DFT results

GaLiCo4Ge2 [#123] | HSE06 (remark: doubtful: it includes the strain energy of another functional's geometry) | E_f: -0.01 eV per atom
V2TiZr3Ge4 [#38] | r2SCAN | E_f: -0.69 eV per atom
CdBaCs2As2 [#107] | HSE06 | E_f: -0.65 eV per atom
strontium fluorotitanate [#166] | BLYP (remark: doubtful: it includes the strain energy of another functional's geometry) | E_f: -3.82 eV per atom
ScPt6Ga [P4/mmm] | HSE06 | E_f: -0.91 eV per atom
In2CdGeAs4 [#121] | MACE-MPA-0 (machine-learned potential) | E_f: -0.17 eV per atom
Cd4Al2Sr3 [#12] | PET-OMat-S (machine-learned potential) | E_f: -0.29 eV per atom
Mn4GaAlN2 [P-6m2] | optPBE-vdW | E_f: -0.34 eV per atom
Sc8AsP3S4 [#166] | PET-OMAD-S (machine-learned potential) | E_f: -1.83 eV per atom
RuPt4Ni3 [I4/mmm] | AM05 (remark: doubtful: it includes the strain energy of another functional's geometry) | E_f: -0.02 eV per atom
Pd18Ta2InCd3 [#107] | r2SCAN+SOC (remark: doubtful: it includes the strain energy of another functional's geometry) | E_f: -0.43 eV per atom
Pb2SnS3 [Amm2] | r2SCAN | E_f: -0.59 eV per atom
FeCrW [#74] | AM05 (remark: doubtful: it includes the strain energy of another functional's geometry) | E_f: -0.03 eV per atom
V2SrO4 [#63] | PBEsol | E_f: -2.47 eV per atom
SnPb3SeSTe2 [#6], 20% unlike-species pairs, Pm ordering | SevenNet-0 (machine-learned potential) | E_f: -0.45 eV per atom
PtCo2CrN [#123] | PBEsol | E_f: -0.20 eV per atom
Hf4InBi [Cmmm] | GAM | E_f: -0.06 eV per atom
CaPO3 [#148] | PBEsol | E_f: -2.20 eV per atom
Au3YbB2 [#191] | MACE-MPA-0 (machine-learned potential) (remark: doubtful: it relaxed to a cell whose proportions differ from the given one's by over 8%) | E_f: 0.12 eV per atom
Zn2Hg2CdSe5 [#160] | r2SCAN | E_f: -0.55 eV per atom
Ag5Au3 [P2/m] | AM05 (remark: doubtful: it includes the strain energy of another functional's geometry) | E_f: -0.03 eV per atom
Sn2InPd9 [#123] | SevenNet-0 (machine-learned potential) | E_f: -0.48 eV per atom
GaCa [#62] | MACE-MPA-0 (machine-learned potential) | E_f: -0.48 eV per atom
Hg2Ge2SeS [#11] | r2SCAN (remark: doubtful: it includes the strain energy of another functional's geometry) | E_f: -0.08 eV per atom
GaCu4 [#121] | PET-OMat-S (machine-learned potential) | E_f: 0.19 eV per atom
PbAlAg2La [#107], 100% unlike-species pairs, I4mm ordering | r2SCAN | E_f: -0.38 eV per atom
C6H2B2Cl2S4 [#2] | r2SCAN+D4 | E_f: -0.31 eV per atom
Sn3Pb4Te7 [#160] | SevenNet-0 (machine-learned potential) | E_f: -0.39 eV per atom
InPd2Zn [#123] | HSE06 | E_f: -0.69 eV per atom
CdIn2CaCl6 [#146] | MS2 (remark: doubtful: it includes the strain energy of another functional's geometry) | E_f: -1.40 eV per atom
BiZr2As [#166] | r2SCAN | E_f: -0.88 eV per atom
MgGaInO4 [#160] | RPA@r2SCAN | E_f: -2.31 eV per atom